r²SCAN predicts that the (101) surface of LiMg2RhF8 (space group P-421m) has a surface energy γ of 0.81 J/m2. HSE06 gives As2 Ca1 Pb1 Zn1 (space group #164) a HSE06 band gap of the free-standing monolayer of 1.31 eV. r²SCAN gives CuFeS2 (space group I-42d) a formation energy of -0.54 eV/atom. As measured, it has a formation enthalpy of -0.4933 eV/atom (tetragonal, 298 K). r²SCAN gives Ir2 Sb1 Sn1 (space group #187) a modulus of rigidity of 70 GPa and an elastic modulus of 184 GPa. r²SCAN predicts that Sc2 Si4 V3 (space group #62) has a calculated E_gap of 0.00 eV. r²SCAN+U predicts that Mo1 O6 P2 (space group #15) has an incompressibility of 40 GPa. r²SCAN predicts that the (100) face of Ge3 La2 Th2 (space group #199) has a surface energy γ of 1.07 J/m2. r²SCAN predicts that Cu1 Mg1 P1 S4 (space group #82) has an incompressibility of 45 GPa. r²SCAN gives Cu2 Fe1 S3 (space group #44) a volumetric mass density of 4.34 g/cc, a signed distance to the hull of all other phases (positive above) of 19 meV atom⁻¹, a cohesive energy of the solid of 3.99 eV/atom and a density of states at the Fermi energy of 0.66 per eV per atom. r²SCAN predicts that Hf10 La4 S20 Se6 Sr2 Tl1 (space group #12) has a proportion of the equilibrium particle surface occupied by the dominant facet type of 84 % and an elongation of the equilibrium crystal shape of 1.21. r²SCAN gives Al1 B8 Mo3 (space group #191) a volumetric mass density of 6.38 g/cc, a cohesive energy of the solid of 6.07 eV/atom and a density of states at the Fermi energy of 0.326 per eV per atom. the study of doping limits (r²SCAN, against HSE06's band edges) gives β-digallium triselenide an n-type dopability limit below the conduction-band minimum (CBM) of 0.01 eV and a p-type doping limit above the VBM of -0.02 eV. r²SCAN+rVV10 predicts that Na4 Se3 Te1 Ti1 (space group #62) has a formation energy of -1.22 eV/atom. r²SCAN+rVV10 predicts that the (0001) face of r-boron monosulfide has an IP of 5.67 eV. r²SCAN predicts that the (100) face of Se7 Si4 Te1 (space group #3) has a surface energy γ of 0.31 J/m2. r²SCAN predicts that the (10-11) face of Cu3 Po3 Se1 Ta1 (space group #160) has a surface energy γ of 0.37 J/m2. r²SCAN gives Ni1 Y2 Zn1 (space group #38) a volumetric mass density of 5.76 g/cc, a signed distance to the hull of all other phases (positive above) of 38 meV atom⁻¹, a cohesive energy of the solid of 3.93 eV/atom and a density of states at the Fermi energy of 0.85 per eV per atom. r²SCAN+rVV10 gives the (1-10) face of Cu2 Hf1 I6 (space group #2) a surface energy γ of 0.10 J/m2. r²SCAN predicts that Al2 Pd5 Y1 (space group #139) has a modulus of rigidity of 64 GPa and an elastic modulus of 167 GPa. r²SCAN+rVV10 predicts that O5 Pd1 Se2 (space group #15) has an incompressibility of 29 GPa. r²SCAN gives Ir6ZnGa5 (space group Immm) an incompressibility of 247 GPa. r²SCAN gives the (110) face of Ac1 Cl1 S1 (space group #216) a surface energy γ of 0.48 J/m2. r²SCAN (on a learned potential's structures, which DFT didn't relax again where its forces were small, with any size correction from that potential's own relaxations) predicts that kyanite-type Al2GeO5 (space group #2) (ion: O, by: vacancy, directions: 1) (remark: here with no correction for the supercell's size) has a diffusion barrier of oxygen vacancies along the easiest route of 2.02 eV. r²SCAN+rVV10, against HSE06's band edges predicts that the point defect H_i in As4 Be2 Ge1 Si1 (space group #4) has a donor ionization energy ΔE_D from the conduction band edge of 0.83 eV, an acceptor CTL w.r.t. VBM of 0.41 eV, a trap depth of the deepest defect level, relative to the nearest band edge of 0.41 eV and a formation energy of H_i⁺ at the VBM of 1.62 eV. r²SCAN predicts that the (001) face of Co7 Ge1 Mg4 (space group #38) has a surface energy γ of 1.45 J/m2. r²SCAN predicts that the (11-20) face of As1 La1 Sr1 Te1 (space group #160) (remark: on (11−20), next to As and La) has an energy barrier for dissociating gaseous H2 on the surface (r²SCAN) of 0.05 eV, a H2 dissociation barrier relative to the adsorbed molecule at the r2SCAN level of 0.24 eV and a DFT-r2SCAN transition-state energy for bond cleavage in H2 of 0.05 eV. r²SCAN predicts that the (01-12) face of Al1 Co1 O3 (space group #155) (no spin) has a surface energy γ of 1.94 J/m2. r²SCAN+rVV10 gives the (101) face of Ac1 Cd1 Sb1 Se1 (space group #59) a surface energy γ of 0.71 J/m2. r²SCANh predicts that As6 P17 Sn12 Tl1 Zn12 (space group #1) has a volumetric mass density of 4.98 g/cc. HSE06 gives Ge6 N8 Sr1 (space group #44) a calculated smallest direct gap of 4.54 eV and a calculated SOC-corrected band gap of 4.18 eV. r²SCAN+rVV10 gives Gd1 In15 Se16 Te8 (space group #8) an atomic volume of 34.1 Å³ per atom. a learned potential, on slabs that it relaxed and DFT didn't gives Cs6 O15 Sc8 (space group #12) an average surface energy of the equilibrium crystal shape from slabs relaxed with a machine-learned potential rather than DFT of 0.38 J/m2, a percentage area of the dominant form in the equilibrium habit, from slabs optimised with a machine-learned interatomic potential and not DFT of 41 %, a flatness of the Wulff polyhedron based on surface slabs relaxed only with a machine-learned force field of 1.28, a Wulff shape elongation (MLIP-relaxed slabs, no DFT relaxation) of 1.86 and a sphericity Ψ of the Wulff construction from slabs optimized with a machine-learned interatomic potential and not with DFT of 0.79.